According to r²SCAN, the 11 O atoms (those within 4 Å of the defect) at an O vacancy holding one H (charge +1; as H on metal; the missing O was bonded to 1 In and 2 Ga; nearest metals Ga at 1.9 Å, Ga at 1.9 Å, In at 2.4 Å, In at 3.4 Å and Ga at 3.5 Å) in indium gallium oxide (amorphous, 1 In per 1 Ga) (remark: not checked against measurements; a learned potential made the glass; without the cell's charged background, about 0.2 eV higher per unit of positive charge) has a mean initial-state chemical shift in O 1s binding energy with respect to the same sites in the defect-free host of 0.23 eV. According to r²SCAN, the 18 non-hydroxyl O atoms (those within 4 Å of the defect) at an O vacancy holding two H (charge +2; as one H on metal and a hydroxyl; the missing O was bonded to 3 In and 1 Zn; nearest metals In at 2.1 Å, In at 2.3 Å, Zn at 2.3 Å, In at 2.6 Å and Ga at 3.3 Å) in amorphous InGaZnO_x (In/Ga/Zn molar ratio 4/1/1) (remark: not checked against measurements; a learned potential made the glass; without the cell's charged background, about 0.2 eV higher per unit of positive charge) has a mean initial-state chemical shift in O 1s binding energy with respect to the same sites in the defect-free host of 0.23 eV. At the r²SCAN level, the 13 non-hydroxyl O atoms (those within 4 Å of the defect) at interstitial H (charge -1; as a hydroxyl; nearest metals Ga at 2.5 Å, In at 2.6 Å, In at 2.7 Å, Ga at 2.8 Å and In at 3.5 Å) in indium gallium oxide (amorphous, 2 In per 1 Ga) (remark: not checked against measurements; a learned potential made the glass; it may ionize in a larger cell; metals trap two of the electrons, and in HSE06 such forms are almost never as stable as charge +1; without the cell's charged background, about 0.2 eV higher per unit of positive charge) shows a mean initial-state chemical shift in O 1s binding energy with respect to the same sites in the defect-free host of -0.13 eV. According to r²SCAN, the 14 O atoms (those within 4 Å of the defect) at interstitial H (charge -1; as H on metal; nearest metals In at 1.8 Å, In at 3.0 Å, Ga at 3.1 Å, Ga at 3.2 Å and Ga at 3.2 Å) in amorphous InGaZnO_x (In/Ga/Zn molar ratio 1/4/1) (remark: not checked against measurements; a learned potential made the glass; usually not the lowest form at this charge; includes a lasting rearrangement of the glass; without the cell's charged background, about 0.2 eV higher per unit of positive charge) has a mean initial-state chemical shift in O 1s binding energy with respect to the same sites in the defect-free host of -0.04 eV. According to r²SCAN, the 14 O atoms (those within 4 Å of the defect) at an O vacancy holding one H (charge -1; as H on metal; the missing O was bonded to 4 In; nearest metals In at 2.0 Å, In at 2.2 Å, In at 2.3 Å, In at 2.4 Å and Zn at 3.3 Å) in amorphous In-Zn oxide (In:Zn = 5:1) (remark: not checked against measurements; a learned potential made the glass; it may ionize in a larger cell; metals trap two of the electrons, and in HSE06 such forms are almost never as stable as charge +1; without the cell's charged background, about 0.2 eV higher per unit of positive charge) has a mean initial-state chemical shift in O 1s binding energy with respect to the same sites in the defect-free host of -0.01 eV. At the r²SCAN level, the 12 non-hydroxyl O atoms (those within 4 Å of the defect) at interstitial H (charge -1; as a hydroxyl; nearest metals Zn at 2.4 Å, Zn at 2.5 Å, Zn at 2.5 Å, Zn at 2.8 Å and Zn at 3.1 Å) in gallium zinc oxide (amorphous, 1 Ga per 5 Zn) (remark: not checked against measurements; a learned potential made the glass; it may ionize in a larger cell; metals trap two of the electrons, and in HSE06 such forms are almost never as stable as charge +1; without the cell's charged background, about 0.2 eV higher per unit of positive charge) shows a mean initial-state chemical shift in O 1s binding energy with respect to the same sites in the defect-free host of -0.06 eV. According to r²SCAN, the 13 O atoms (those within 4 Å of the defect) at an O vacancy holding one H (charge -1; as H on metal; the missing O was bonded to 1 In and 2 Ga; nearest metals Ga at 1.7 Å, In at 1.8 Å, Ga at 2.1 Å, Ga at 3.0 Å and Ga at 3.5 Å) in amorphous InGaZnO_x (In/Ga/Zn molar ratio 2/3/1) (remark: not checked against measurements; a learned potential made the glass; the structure isn't a minimum in HSE06; metals trap two of the electrons, and in HSE06 such forms are almost never as stable as charge +1; includes a lasting rearrangement of the glass; without the cell's charged background, about 0.2 eV higher per unit of positive charge) has a mean initial-state chemical shift in O 1s binding energy with respect to the same sites in the defect-free host of 0.03 eV. According to r²SCAN, the 14 O atoms (those within 4 Å of the defect) at an O vacancy (charge +2; the missing O was bonded to 3 Ga; nearest metals Ga at 1.9 Å, Ga at 1.9 Å, Ga at 2.0 Å, Ga at 3.1 Å and Ga at 3.2 Å) in am-Ga2O3 (remark: not checked against measurements; a learned potential made the glass; without the cell's charged background, about 0.2 eV higher per unit of positive charge) has a mean initial-state chemical shift in O 1s binding energy with respect to the same sites in the defect-free host of 0.21 eV. At the r²SCAN level, the 11 non-hydroxyl O atoms (those within 4 Å of the defect) at interstitial H (charge +1; as a hydroxyl; nearest metals Zn at 2.5 Å, In at 2.6 Å, Zn at 2.6 Å, Zn at 2.6 Å and In at 3.0 Å) in indium zinc oxide (amorphous, 1 In per 2 Zn) (remark: not checked against measurements; a learned potential made the glass; includes a lasting rearrangement of the glass; without the cell's charged background, about 0.2 eV higher per unit of positive charge) shows a mean initial-state chemical shift in O 1s binding energy with respect to the same sites in the defect-free host of -0.01 eV. At the r²SCAN level, the 90 O atoms in amorphous In-Ga-Zn oxide (In:Ga:Zn = 2:1:3) (defect-free, quenched sample 6) (remark: not checked against measurements; a learned potential made the glass) shows a mean O 1s core-level binding-energy shift in the initial-state approximation for the 3 sites bonded to 4 Zn, with respect to the mean of all O sites of -0.18 eV. According to r²SCAN, the 12 non-hydroxyl O atoms (those within 4 Å of the defect) at interstitial H (charge +1; as a hydroxyl; nearest metals Zn at 2.2 Å, Ga at 2.3 Å, Zn at 2.4 Å, Zn at 2.6 Å and Ga at 2.6 Å) in gallium zinc oxide (amorphous, 1 Ga per 1 Zn) (remark: not checked against measurements; a learned potential made the glass; without the cell's charged background, about 0.2 eV higher per unit of positive charge) has a mean initial-state chemical shift in O 1s binding energy with respect to the same sites in the defect-free host of 0.10 eV. According to r²SCAN, the 12 O atoms (those within 4 Å of the defect) at an O vacancy (charge 0; the missing O was bonded to 2 In and 2 Zn; nearest metals In at 1.6 Å, In at 1.9 Å, Zn at 2.3 Å, Zn at 2.7 Å and Zn at 2.9 Å) in amorphous InGaZnO_x (In/Ga/Zn molar ratio 5/1/6) (remark: not checked against measurements; a learned potential made the glass) has a mean initial-state chemical shift in O 1s binding energy with respect to the same sites in the defect-free host of -0.01 eV.